First-principles data

We ran DFT (r2SCAN) on one impact of a neutral 50 eV Ar atom on initially clean Si(100)-p(2×2) buckled-dimer surface with Cl at a coverage of 10.2 × 10¹⁴ cm⁻² (0° incidence, aimed 0.1 Å from the midpoint of the widest opening between the uppermost atoms, line of flight 0.29 Å from a Cl atom lying 1.1 Å beneath the top and 0.60 Å from a Si atom lying 3.0 Å beneath the top, T_slab = 0 K) (remark: not checked against measurements; the slab is thin for this impact; not converged with the k-mesh; one trajectory, not a mean) and found that its post-impact energy of the relaxed slab and all species leaving it, kinetic energy excluded, with respect to the original slab and the isolated projectile is 11.27 eV.
We ran DFT (r2SCAN) on N_3≡Si• dangling bond near the interface of SiO2 on Si3N4 (6.8 Å into the amorphous Si3N4 from interface 1, total charge 0, reaction: Si-H → bare Si + H on a nearby anion) (remark: one path at one site in one model; only H's modes are counted, with one too many at the saddle; not checked against measurements) and found that its zero-point vibrational energy (ZPVE) correction to the forward barrier height, with H is 0.007 eV, its zero-point correction to the forward migration or reaction barrier for ²H is 0.005 eV, its ΔE_ZPE,rev (H) is -0.058 eV, its ΔE_ZPE,rev (D) is -0.041 eV, its ZPE(final state) − ZPE(initial state), H isotope is 0.065 eV and its zero-point energy contribution to ΔE of reaction, with deuterium is 0.046 eV.
When N on O's site next to N on O's site in ZrSiO4 [I41/amd] (charge +1, spin 1/2, about C1 symmetry, nucleus: N with 1 N at 1.36 Å, 1 Si at 1.77 Å and 2 Zr at 2.25 to 2.43 Å, part of the defect, 1.36 Å from the atom with the most spin) is calculated with hybrid DFT (HSE06) (remark: a lower, rearranged state exists), the isotropic hyperfine parameter A_iso of ¹⁴N is 12.7 MHz, the axial part b of the ¹⁴N hyperfine interaction (A∥ = a_iso + 2b) is 12.9 MHz, the C_Q(¹⁴N) is 4.08 MHz, the EFG asymmetry parameter η is 0.85, the net spin within the atom's Voronoi cell is 0.243 electrons and the atomic s spin population ρ_s (PAW sphere) is 0.007 electrons.
When the H-transfer step AlH3(N(CH3)3)* → AlH2(N(CH3)3)* + H* on Ru(0001) carrying 5.9 preadsorbed Cl per nm² (supercell area of 1.02 nm²) is calculated with harmonic transition-state theory on RPBE//rev-vdW-DF2 (remark: no saddle, as the path falls straight to the products; may be too fast, as any rise to the separated fragments isn't counted), the log10 of the forward rate coefficient in s⁻¹ at 200 °C is 12.5, the log10 of the forward rate coefficient in s⁻¹ at 300 °C is 12.4, the log10 of the forward rate coefficient in s⁻¹ at 400 °C is 12.4 and the log10 of the reactive sticking coefficient at 300 °C, neglecting site blocking by the layer is 0.0.
When As on Ge's site next to a vacancy of Ge in diamond-cubic Ge [Fd-3m] (at the measured lattice, charge -2, spin 1/2, about Cs symmetry, nucleus: Ge with 4 Ge at 2.45 to 2.49 Å, 4.32 Å from the atom with the most spin, mean of 2 alike) is calculated with PBEsol on HSE06 geometries (remark: probably depends on the cell's size; sensitive to the k-mesh; the isotropic part lacks core polarization), the ⁷³Ge isotropic HF parameter a is -6.76 MHz and the anisotropic ⁷³Ge hyperfine coupling constant b (A∥ = a + 2b) is -1.76 MHz.
When the point defect W_Ga in wurtzite gallium mononitride (charge +1, spin 1, about C3v symmetry, nucleus: N with 3 Ga at 1.98 Å and 1 W at 2.03 Å, 2.03 Å from the atom with the most spin) is calculated with hybrid DFT (HSE06), the isotropic hyperfine parameter A_iso of ¹⁴N is -2.90 MHz, the axial part b of the ¹⁴N hyperfine interaction (A∥ = a_iso + 2b) is -1.09 MHz, the C_Q(¹⁴N) is -0.22 MHz, the EFG asymmetry parameter η is 0.00, the net spin within the atom's Voronoi cell is 0.087 electrons and the atomic s spin population ρ_s (PAW sphere) is -0.002 electrons.
When *AlH2I → *AlH2 + *I on NiAl(100) (Al-terminated) is calculated with optB88-vdW//rev-vdW-DF2 (remark: this method puts whole depositions too far uphill), the reaction energy for separately adsorbed reactants and products is -0.33 eV.
When the (Ti_In + N_O) complex in bixbyite diindium trioxide (charge 0, on the In site with 6 O at 2.13 to 2.23 Å, atom: In with 5 O at 2.14 to 2.24 Å and 1 N at 2.24 Å, 2.2 Å from the defect) is calculated with PBEsol ΔSCF on r²SCAN geometries (remark: such values missed their lab check, which had only other elements), the In 3d binding energy shift with respect to the corresponding site in the pristine bulk is -0.20 eV and the In 3d XPS chemical shift vs. the mean of all indium sites in the defect-free crystal is -0.19 eV.
When the reaction O-InMe2* + glycol → O-InMe(OCH2CH2OH)* + CH4 (co-reactant's ligand exchange; following O-H* + InMe3 → O-InMe2* + CH4; the grafted In is bonded to one O and one OH of the surface) on α-cristobalite SiO2(101) slab with 4.9 single Si–OH groups per square nanometer of surface (cell area 1.63 nm²) is calculated with r²SCAN+rVV10, the TS bond length of the new In-O bond is 2.35 Å, the TS bond length of the new H-O bond is 1.53 Å, the TS bond length of the new H-C bond is 1.37 Å, the interatomic O-H distance at the TS for the shorter of two bonds that break is 1.00 Å, the transition-state O-H bond length, longer of the two bonds broken is 1.28 Å and the TS bond length of the scissile In-C bond is 2.37 Å.
We ran hybrid DFT (HSE06) on the point defect Pd_Zr in baddeleyite (zirconium(IV) oxide) (charge +2, spin 1, about C1 symmetry, nucleus: Zr with 7 O at 2.03 to 2.33 Å, 2.33 Å from the atom with the most spin) (remark: hardly checked against measurements for such a metal; a lower, rearranged state exists; the isotropic part is numerically unsure by about 3 MHz; the isotropic part lacks core polarization) and found that its ⁹¹Zr Fermi contact term A_iso is 8.71 MHz.
When an O atom (bonded to 4 Ga; 2.77 Å from the defect) at interstitial H (charge -1; as H on metal; nearest metals Ga at 1.6 Å, Ga at 2.8 Å, Ga at 2.9 Å, Ga at 3.0 Å and Ga at 3.2 Å) in amorphous Ga2O3 is calculated with DFT (r2SCAN) (remark: such values missed their lab check; a learned potential made the glass; usually not the lowest form at this charge), the NQCC C_Q for ¹⁷O is 1.79 MHz and the EFG asymmetry parameter η is 0.70.
We ran DFT (r2SCAN) on a Ga atom (bonded to 4 O; to 5 O without the defect; 2.28 Å from the defect) at an O vacancy holding one H (charge +1; as H on metal; the missing O was bonded to 3 Ga; nearest metals Ga at 1.7 Å, Ga at 2.3 Å, Ga at 2.5 Å, Ga at 2.9 Å and Ga at 3.3 Å) in amorphous Ga-Zn oxide (Ga:Zn = 5:1) (remark: such values missed their lab check; a learned potential made the glass) and found that its ⁷¹Ga quadrupole coupling constant (C_Q) is 25.4 MHz and its EFG asymmetry parameter η is 0.80.
We ran HISS on interstitial H in a non-crystalline In-Sn-Zn mixed oxide (In:Sn:Zn = 3:1:2 by moles of metal) (mean of the values at the individual sites) (remark: a learned potential made the glass; leaves out levels buried in the valence band, so may be too shallow) and found that its E_KS(H, occupied) − E_C at charge state -1 is -2.50 eV.
When an O atom (bonded to 1 In, 1 Ga and 1 Zn at 1.85 to 2.21 Å) in amorphous In-Ga-Zn-O (In:Ga:Zn = 3:1:1) (melt-quench model no. 7, without defects) is calculated with DFT (r2SCAN) (remark: such values missed their lab check; a learned potential made the glass), the NQCC C_Q for ¹⁷O is 5.61 MHz and the EFG asymmetry parameter η is 0.36.
We ran harmonic transition-state theory on optB88-vdW//rev-vdW-DF2 on the reaction Ir(MeCp)(cod)* + O* → Ir(cyclo[C(CH2)CHCHCHCH])(cod)* + OH* on Ir(100) (cod: 1,5-cyclooctadiene) (remark: the same calculation in rev-vdW-DF2 missed its lab check on barriers) and found that its log10 of the forward rate constant in site⁻¹ s⁻¹ at 200 °C and unit coverages is 8.5, its log10 of the forward rate constant in site⁻¹ s⁻¹ at 300 °C and unit coverages is 9.1 and its log10 of the forward rate constant in site⁻¹ s⁻¹ at 400 °C and unit coverages is 9.6.
When a surface N atom (bonded to 3 Al, and to Si of the adsorbate; 0.1 Å above the adsorbate-free surface's top heavy atom) beside intact adsorbed SiHCl3 on bare AlN(10-10) surface (coverage 1.08 × 10¹⁴ cm⁻²) is calculated with r²SCAN on r²SCAN+rVV10 geometries (remark: partly dissociated, with a bond stretched by over 18%; at best metastable, as a reacted form is lower), the N Bader charge (ground state) is -2.36 e and the N Bader charge (core-hole state, incl. hole charge) is -1.76 e.
When an O atom (bonded to 2 In and 2 Zn at 1.95 to 2.27 Å) in non-crystalline In-Zn oxide of metal composition In:Zn = 1:3 (melt-quench model no. 6, without defects) is calculated with DFT (r2SCAN) (remark: such values missed their lab check; a learned potential made the glass), the NQCC C_Q for ¹⁷O is 2.59 MHz and the EFG asymmetry parameter η is 0.67.
We ran r²SCAN + T-matrix on the point defect Fe_C in 4H-carborundum (4H, C(k) site, charge +1, 1 unpaired electron, Fe off-centre, akin to an interstitial–vacancy pair) (remark: not checked against measurements; the defect's scattering is probably a little low; a charged defect's resonance can depend on the cell's size; leaves out scattering by the defect's spin or reorientation) and found that its lowest resonance frequency of phonon scattering from scattering phase shifts, sharp and broad resonances alike is 4.0 THz.
We ran CCSD(T)//ωB97X-D3(BJ) on the gas-phase dissociative ionization e⁻ + InMe(OSiMe3) → InMe + OSiMe3⁺ (rearranged) + 2 e⁻ (remark: not checked against measurements) and found that its thermochemical threshold E_th(0 K) is 8.74 eV.
When a Ga atom (with a share of the trapped electrons; neighbours O at 1.85, 1.90 and 1.90 Å; nearest metal Zn at 2.71 Å; 1.59 Å from the defect) at an O vacancy (charge 0; the missing O was bonded to 1 In, 1 Ga and 1 Zn; nearest metals Ga at 1.6 Å, Zn at 1.6 Å, In at 1.9 Å, Ga at 3.5 Å and Ga at 3.6 Å) in non-crystalline InGaZnO4 formed by cooling at 3 kelvin per picosecond is calculated with DFT (r2SCAN) (remark: such values missed their lab check; a learned potential made the glass), the ⁷¹Ga quadrupole coupling constant (C_Q) is -8.7 MHz and the EFG asymmetry parameter η is 0.50.
We ran rev-vdW-DF2 on the band of the C-C stretch of CH bonded to two C and W (mixed with the bend of CH bonded to two C and W; the higher in wavenumber of 2 such; 2 modes per cell) at the reacting site after the step RuCp2 → Ru(C5H5)* + C5H5* on W(110) (clean) (1.1 nm² surface cell) (remark: such values missed their lab check in r2SCAN+rVV10; the product may have lower forms) and found that its ω_harm (intensity-weighted mean) is 1198 cm^-1.
We ran ωB97M-V/SMD//B3LYP-D4 with no outer waters on [WF2(OH)3(H2O)]⁻ in aqueous solution (geometry: octahedral, multiplicity: 3) and found that its HOMO level is -6.726 eV, its LUMO energy (may be a diffuse state) is 0.799 eV, its continuum solvation free energy ΔG_solv is -326.1 kJ mol⁻¹ and its total dipole moment (COM origin) is 6.97 D.
When TaCp2 adsorbed on N-terminated ε-TaN(10-11) is calculated with rev-vdW-DF2 (remark: this method missed its lab check), the E_f [reference phases: Ta(s), CH4(g), H2(g)] is 7.73 eV.
When ZnMe2 adsorbed on bare monoclinic HfO2(-111) (coverage 0.76 per nm², intact) is calculated with r²SCAN+rVV10, the deformation energy of the surface is 0.30 eV, the adsorbate distortion energy is 0.58 eV, the E_int between the deformed adsorbate and surface is -2.15 eV and the E_c^nl contribution to E_ads is -0.40 eV.
We ran DFT (r2SCAN) on an O atom (bonded to 3 In and 1 Ga; to 3 In without the defect; 2.47 Å from the defect) at an O vacancy with one H 2.6 Å away (charge -1; as H on metal; the missing O was bonded to 3 In; the metals nearest to the vacant site are In at 1.6 Å, In at 2.2 Å, In at 2.5 Å, In at 2.8 Å and Ga at 3.0 Å) in non-crystalline In-Ga oxide of metal composition In:Ga = 3:1 (remark: not checked against measurements; a learned potential made the glass; it may ionize in a larger cell; metals trap two of the electrons, and in HSE06 such forms are almost never as stable as charge +1; without the cell's charged background, about 0.2 eV higher per unit of positive charge; with the core hole its sign may differ) and found that its initial-state O 1s core-level binding energy shift relative to the O average in the defect-free film is 0.08 eV and its ΔE_B(O 1s, initial state) with respect to the same site in the defect-free cell is -0.04 eV.
When B at the [1-10] Σ19 (331) symmetric tilt GB in fcc Cu (areal solute density 0.9 atoms/nm²) is calculated with DFT-PBEsol (remark: the same calculation in r2SCAN missed its lab check), the most negative segregation energy among the sites, from the most stable site in bulk Cu (negative = attractive) is -1.68 eV.
We ran r²SCAN ΔSCF on r²SCAN+rVV10 geometries on a surface Zn atom (bonded to 3 O, and to O of the adsorbate; 1.3 Å below the adsorbate-free surface's top heavy atom) beside intact adsorbed CO on hydroxylated wurtzite ZnO(0001) with a bridging OH density of 5.6 × 10¹⁴ cm⁻² (coverage 0.92 × 10¹⁴ cm⁻²) (remark: the slab has an unscreened polarization field; the slab's own field lowers the top's lines by roughly 0.2 eV against the substrate's; its calibration, in a metal, may not carry over; a bond of the surface opens) and found that its BE(Zn 2p3/2) relative to E_vac of the surface prior to adsorption (single-line experimental calibration) is 1024.47 eV.
When perovskite BaZrO3 with 1 Ba for Zr and 1 O vacancy in 8 formula units (lowest arrangement found, stress-free, space group P1) is calculated with r²SCAN+rVV10 (remark: not checked against measurements), the effective CN of Zr atoms is 5.7, the maximum deviation of zirconium from its ideal crystallographic position is 0.24 Å and the maximum deviation of oxygen from its ideal crystallographic position is 0.34 Å.
When the aqueous conversion of [Ge(C2H5NO2)(OH)(H2O)]⁺ (trigonal pyramidal, singlet, ligand bound by 1 carboxyl O, protonated at amine N) to [Ge(C2H4NO2)(H2O)]⁺ (trigonal pyramidal, singlet, ligand bound by 1 amine N and 1 carboxyl O) (balanced by liquid water; ligand, in any protonation state: glycinate) is calculated with r²SCAN-D4/SMD//B3LYP-D4 with no outer waters (remark: not checked against measurements), the Gibbs energy change under standard-state conditions at 25 °C is 13.3 kJ mol⁻¹.
When a Ge monovacancy near the interface between HfO2 and Ge(001) (4.7 Å inside the Ge from Ge/HfO2 interface 1 (top (001) face of Ge), site with 4 bonds to Ge) is calculated with hybrid DFT (HSE06) (remark: one site in one model; one charge is only metastable; this method missed its lab check), the ε(+2/+1) − E_VBM, Ge is -0.34 eV, the depth of the (+2/+1) transition level below the Ge conduction band edge is 1.00 eV, the E_t − E_v (+2/+1), a-HfO2 is 1.49 eV, the trap depth below the conduction band of amorphous HfO2, +2/+1 transition is 4.06 eV, the ε(+1/0) − E_VBM, Ge is -0.26 eV and the depth of the (+1/0) transition level below the Ge conduction band edge is 0.92 eV.
When Ga on Be's site in wurtzite BeO [P63mc] (charge -1) is calculated with DFT (r2SCAN), the minimum principal value of the onsite force-constant tensor Φ_ii of the gallium atom is 12.4 eV/Å², the Ga self-force constant in the principal direction of intermediate stiffness is 12.4 eV/Å² and the on-site force constant of Ga along the stiffest direction is 14.6 eV/Å².
We ran G0W0@ωB97X-D3(BJ)//ωB97X-D3(BJ) on gaseous Sb(SiH3) (name: (silyl)antimony) (remark: not checked against measurements) and found that its binding energy of occupied level 1, counted from the highest, with levels of like energy grouped is 8.7 eV, its binding energy of occupied level 2, counted from the highest, with levels of like energy grouped is 9.4 eV, its binding energy of occupied level 3, counted from the highest, with levels of like energy grouped is 10.0 eV, its binding energy of occupied level 4, counted from the highest, with levels of like energy grouped is 12.7 eV, its binding energy of occupied level 5, counted from the highest, with levels of like energy grouped is 15.1 eV and its binding energy of occupied level 6, counted from the highest, with levels of like energy grouped is 16.6 eV.